First-principles data

HSE gives SnTb2S5 (Pbam, No. 55) (remark: 4f levels left out) a calculated direct gap Eg^dir of 0.98 eV, a calculated E_gap with SO coupling of 0.92 eV and a calculated minimum direct band gap with spin-orbit coupling of 0.98 eV.

r²SCAN predicts that Au2Rb4O (I4/mmm, No. 139) has a band gap pressure coefficient of -130 meV/GPa, a calculated volumetric deformation potential of the energy gap of 1.83 eV, a calculated hydrostatic deformation potential of the lowest direct gap (dE/d ln V) of 1.67 eV and a B of 14.0 GPa.

r²SCAN predicts that CoCu2Al3 (P4/mmm) has an imaginary part of the interband dielectric function at 0.5 eV of 28, an imaginary part of the interband dielectric function at 0.75 eV of 16, an imaginary part of the interband dielectric function at 1 eV of 14, an imaginary part of the interband dielectric function at 1.25 eV of 17, an imaginary part of the interband dielectric function at 1.5 eV of 25 and an imaginary part of the interband dielectric function at 2 eV of 25.

HSE gives SnRb4O4 (P-1, No. 2) a calculated energy band gap of 3.80 eV.

r²SCAN predicts that RuMg2O4 (P4122, No. 91) has an elastic tensor component C11 of 275 GPa, an elastic tensor component C12 of 94.1 GPa, an elastic tensor component C13 of 131 GPa, an elastic tensor component C33 of 214 GPa, an elastic tensor component C44 of 81.7 GPa and an elastic tensor component C66 of 50.4 GPa.

r²SCAN gives InZn8Pd4 (Pmm2, No. 25) a DOS at the Fermi level of 0.34 per eV per atom.

r2SCAN+rVV10 predicts that C7H7BrO (P21, No. 4) has an effective mass of electrons along the crystallographic b axis of 1.1 m₀, an effective mass of electrons in the [10−1] direction of 1.7 m₀ and an electron effective mass at 25° from the normal to the bc plane of 3.1 m₀.

r2SCAN+rVV10 predicts that CdICl (P21/m, No. 11) has an in-plane me* of 0.32 m₀, a me* (DOS) of 0.33 m₀, a CB effective density of states at 300 K of 4.8e+18 cm^-3, an energy difference between the first and second conduction bands of 0.46 eV, an effective mass of a hole (m*h) of 0.76 m₀ and a hole eff. mass (in-plane) of 0.58 m₀.

r²SCAN predicts that Al4IrSrSi2 (P4/mmm, No. 123) has a Vzz(Sr) of 3.31 ×10²¹ V/m², an EFG asymmetry parameter η at the Sr site of 0.00, a size of the Sr NMR quadrupolar coupling CQ of 24.4 MHz, a highest-frequency Sr NQR line of 4.07 MHz, a Vzz(Al) of 2.88 ×10²¹ V/m² and an EFG asymmetry parameter η at the Al site of 0.83.

r²SCAN gives ZnP3 (Pmmn) an imaginary part of the interband dielectric function at 0.5 eV of 0.02, an imaginary part of the interband dielectric function at 0.75 eV of 0.00, an imaginary part of the interband dielectric function at 1 eV of 0.03, an imaginary part of the interband dielectric function at 1.25 eV of 0.32, an imaginary part of the interband dielectric function at 1.5 eV of 0.93 and an imaginary part of the interband dielectric function at 2 eV of 1.5.

r²SCAN predicts that Bi4Sr3BaO12 (P1, No. 1) has an effective mass of holes at an angle of 7° to [110] of 0.52 m₀, an effective mass of holes at an angle of 8° to [1−10] of 1.4 m₀ and a c-axis hole effective mass of 6.3 m₀.

r2SCAN+rVV10 predicts that C13H10ClI2N (C2/c) has a size of the I NMR quadrupolar coupling CQ of 2070 MHz, a highest-frequency I NQR line of 620 MHz, a Vzz(Cl) of 11.6 ×10²¹ V/m², an EFG asymmetry parameter η at the Cl site of 0.43, a size of the Cl NMR quadrupolar coupling CQ of 22.9 MHz and a highest-frequency Cl NQR line of 11.8 MHz.

r²SCAN gives Ga2Ra (P6/mmm, No. 191) a shortest Ga–Ga bond length of 2.58 Å and a nearest-neighbour Ra–Ga distance of 3.70 Å.

r2SCAN+rVV10 gives C17H12BrCl4NO2 (P21, No. 4) a volume of 12.0 A^3/atom.

r²SCAN gives AlZnSc3 (Cmcm, No. 63) a size of the Al NMR quadrupolar coupling CQ of 0.349 MHz and a highest-frequency Al NQR line of 0.098 MHz.

r2SCAN+U predicts that NiMgRb2F6 (P4/mmm, No. 123) has an average Bader charge of Rb of 0.90 e, an average Bader charge of Mg of 1.80 e, an average Bader charge of Ni of 1.50 e and an average Bader charge of F of -0.85 e.

r²SCAN gives In3AuIr (P2, No. 3) an average Bader charge of Ir of -1.18 e, an average Bader charge of Au of -0.73 e and an average Bader charge of In of 0.64 e.

r²SCAN gives Sn6AgBa2 (P-3m1, No. 164) a nearest-neighbour Ag–Sn distance of 2.95 Å and a nearest-neighbour Ba–Sn distance of 3.63 Å.

r2SCAN+U gives MnMg3O4 (Cmmm, No. 65) a me* (DOS) of 0.36 m₀, a CB effective density of states at 300 K of 5.3e+18 cm^-3, a separation between the lowest conduction band and the next one of the same spin of 1.33 eV, an effective mass of a hole (m*h) of 2.6 m₀, a density of states effective mass of holes of 6.6 m₀ and an effective density of states for holes at T = 300 K of 4.3e+20 cm^-3.

r²SCAN predicts that IrNiNb6 (Pm-3, No. 200) has an unscreened free-electron (Drude) plasma energy of 2.90 eV, a lowest plasmon energy of 15.98 eV, a localised surface plasmon Q factor (−ε1/ε2) for 633 nm light of 0.17, an opaque-surface solar absorptance α_sol of 32 %, a visible light transmittance of a 10 nm film of 11 % and a ⟨ε2^inter⟩ (800–2500 nm) of 72.

HSE predicts that Ca2Mn2O2SeS (Cm) has a calculated direct gap Eg^dir of 3.37 eV.

r²SCAN predicts that ZnMg6CuO8 (P4/mmm, No. 123) has a formation energy of -2.50 eV/atom.

r2SCAN shifted to the HSE06 gap gives Zr3InF15 (R-3c, No. 167) an ordinary index no at 589 nm (E ⊥ c) of 1.58 and a RI at 589 nm (along c) of 1.59.

r²SCAN predicts that Al3GaO6 (P-1, No. 2) has a band gap pressure coefficient of 41.2 meV/GPa, a calculated volumetric deformation potential of the energy gap of -8.16 eV, a calculated hydrostatic deformation potential of the lowest direct gap (dE/d ln V) of -8.45 eV and a B of 198 GPa.